DFT results

crystal	system	method	remark	result
clean Ru(0001)	2,2,6,6-tetramethyl-3,5-heptanedione (enol) adsorbed, 1.57 nm² supercell	transition-state theory on optB88-vdW//r2SCAN+rVV10	not checked against measurements	Arrhenius activation energy of molecular desorption at 250 °C 1.93 eV; log10(k_des/s⁻¹) for molecular desorption at 150 °C -2.8; log10(k_des/s⁻¹) for molecular desorption at 250 °C 1.7; log10(k_des/s⁻¹) for molecular desorption at 350 °C 4.7; log10(k_des/s⁻¹) for molecular desorption at 450 °C 6.8
amorphous SiO₂ with 4.1 OH/nm²	HfI4 adsorbed on a full inhibitor layer of butylphosphonic acid (bound by BuPO3H2 + OH* → PC4H10O3* + H2O; 3.4 per nm²), less one molecule per cell,, 1.45 nm² supercell	transition-state theory on ωB97M-V//r2SCAN+rVV10	not checked against measurements; one patch of a glass that a learned potential made; the slab has a lower form; with estimated vibrations	Arrhenius activation energy of molecular desorption at 250 °C 2.67 eV; log10(k_des/s⁻¹) for molecular desorption at 150 °C -13.9; log10(k_des/s⁻¹) for molecular desorption at 250 °C -7.8; log10(k_des/s⁻¹) for molecular desorption at 350 °C -3.7
a-Si₃N₄ with an areal density of 4.3 per nm² for NH₂ and 4.3 per nm² for NH	(cyclopentadienyl)tris(dimethylamido)hafnium adsorbed on a full inhibitor layer of benzotriazole (bound by benzotriazole + NH2* → C6H4N3* + NH3; 3.4 per nm²), less one molecule per cell,, 1.16 nm² supercell	transition-state theory on ωB97M-V//r2SCAN+rVV10	not checked against measurements; one patch of a glass that a learned potential made; the slab has a lower form; with estimated vibrations	Arrhenius activation energy of molecular desorption at 250 °C 1.09 eV; log10(k_des/s⁻¹) for molecular desorption at 150 °C 6.1; log10(k_des/s⁻¹) for molecular desorption at 250 °C 8.6; log10(k_des/s⁻¹) for molecular desorption at 350 °C 10.2
TiN(100) (clean surface)	RuO4 adsorbed on a full inhibitor layer of CF3COOH (bound by CF3COOH → C2O2F3* + ½ H2; 5.6 per nm²), less one molecule per cell,, 1.78 nm² supercell	transition-state theory on rev-vdW-DF2//r2SCAN+rVV10	not checked against measurements; with estimated vibrations	Arrhenius activation energy of molecular desorption at 250 °C 3.31 eV; log10(k_des/s⁻¹) for molecular desorption at 150 °C -21.7; log10(k_des/s⁻¹) for molecular desorption at 250 °C -14.1; log10(k_des/s⁻¹) for molecular desorption at 350 °C -9.0
amorphous Al2O3 with 7.2 OH per nm²	bis(cyclopentadienyl)dihydridomolybdenum adsorbed on a full inhibitor layer of aniline (bound by aniline + OH* → C6H6N* + H2O; 4.5 per nm²), less one molecule per cell,, 1.11 nm² cell	transition-state theory on rev-vdW-DF2//r2SCAN+rVV10	not checked against measurements; one patch of a glass that a learned potential made; the slab has a lower form; with estimated vibrations	Arrhenius activation energy of molecular desorption at 250 °C 0.46 eV; log10(k_des/s⁻¹) for molecular desorption at 150 °C 11.5; log10(k_des/s⁻¹) for molecular desorption at 250 °C 12.6
clean Co(0001)	TiCl4 adsorbed, 0.84 nm² supercell	transition-state theory on r2SCAN+rVV10	-	Arrhenius activation energy of molecular desorption at 250 °C 2.59 eV; log10 of the frequency factor for molecular desorption in s⁻¹ at 250 °C 17.0; log10(k_des/s⁻¹) for molecular desorption at 150 °C -13.9; log10(k_des/s⁻¹) for molecular desorption at 250 °C -7.9; log10(k_des/s⁻¹) for molecular desorption at 350 °C -4.0; log10(k_des/s⁻¹) for molecular desorption at 450 °C -1.1
amorphous Ta₂O₅ with 4.7 OH/nm²	MoCl5 adsorbed on a full inhibitor layer of butanethiol (bound by BuSH + OH* → C4H9S* + H2O; 3.1 per nm²), 1.27 nm² supercell	transition-state theory on optB88-vdW//r2SCAN+rVV10	not checked against measurements; one patch of a glass that a learned potential made; other bonds change too; the slab has a lower form; with estimated vibrations	Arrhenius activation energy of molecular desorption at 400 °C 1.34 eV; log10(k_des/s⁻¹) for molecular desorption at 250 °C 3.9; log10(k_des/s⁻¹) for molecular desorption at 400 °C 6.9; log10(k_des/s⁻¹) for molecular desorption at 550 °C 8.7
amorphous HfO₂ with 6.7 OH/nm²	trimethylamine adsorbed, 1.19 nm² supercell	transition-state theory on optB88-vdW//r2SCAN+rVV10	not checked against measurements; one patch of a glass that a learned potential made	Arrhenius activation energy of molecular desorption at 250 °C 1.05 eV; log10(k_des/s⁻¹) for molecular desorption at 150 °C 4.7; log10(k_des/s⁻¹) for molecular desorption at 250 °C 7.1; log10(k_des/s⁻¹) for molecular desorption at 350 °C 8.7; log10(k_des/s⁻¹) for molecular desorption at 450 °C 9.8
clean W(110)	dicarbonyl(methylcyclopentadienyl)(nitrosyl)molybdenum adsorbed on a full inhibitor layer of acetylacetone (enol) (bound by Hacac → C5H7O2* + ½ H2; 2.7 per nm²), less one molecule per cell,, 1.48 nm² supercell	transition-state theory on rev-vdW-DF2//r2SCAN+rVV10	not checked against measurements; the adsorbed molecule has taken so much charge that it has all but reacted; with estimated vibrations	Arrhenius activation energy of molecular desorption at 250 °C 5.85 eV; log10(k_des/s⁻¹) for molecular desorption at 150 °C -47.6; log10(k_des/s⁻¹) for molecular desorption at 250 °C -34.2; log10(k_des/s⁻¹) for molecular desorption at 350 °C -25.2
clean Cu(111)	(cyclopentadienyl)tris(dimethylamido)hafnium adsorbed on a full inhibitor layer of 1,2,4-triazole (bound by triazole → C2H2N3* + ½ H2; 5.4 per nm²), less one molecule per cell,, 1.48 nm² supercell	transition-state theory on r2SCAN+rVV10	not checked against measurements; the inhibitors move aside, over an unknown barrier; with estimated vibrations	Arrhenius activation energy of molecular desorption at 250 °C 1.30 eV; log10 of the frequency factor for molecular desorption in s⁻¹ at 250 °C 19.5; log10(k_des/s⁻¹) for molecular desorption at 150 °C 3.9; log10(k_des/s⁻¹) for molecular desorption at 250 °C 6.9; log10(k_des/s⁻¹) for molecular desorption at 350 °C 8.9
native oxide of tungsten, modeled as amorphous WO₃ with 4.1 OH per nm²	tricarbonyl(trimethylenemethane)ruthenium adsorbed, 1.46 nm² supercell	transition-state theory on r2SCAN+rVV10	not checked against measurements; one patch of a glass that a learned potential made	Arrhenius activation energy of molecular desorption at 250 °C 0.60 eV; log10 of the frequency factor for molecular desorption in s⁻¹ at 250 °C 17.1; log10(k_des/s⁻¹) for molecular desorption at 150 °C 9.9; log10(k_des/s⁻¹) for molecular desorption at 250 °C 11.3; log10(k_des/s⁻¹) for molecular desorption at 350 °C 12.2; log10(k_des/s⁻¹) for molecular desorption at 450 °C 12.9
NiAl(110) (clean surface)	tetrakis(dimethylamido)hafnium adsorbed on a full inhibitor layer of aniline (bound by aniline → C6H6N* + ½ H2; 4.3 per nm²), 0.92 nm² supercell	transition-state theory on r2SCAN+rVV10	not checked against measurements; with estimated vibrations	Arrhenius activation energy of molecular desorption at 250 °C 0.66 eV; log10 of the frequency factor for molecular desorption in s⁻¹ at 250 °C 19.1; log10(k_des/s⁻¹) for molecular desorption at 150 °C 11.2; log10(k_des/s⁻¹) for molecular desorption at 250 °C 12.8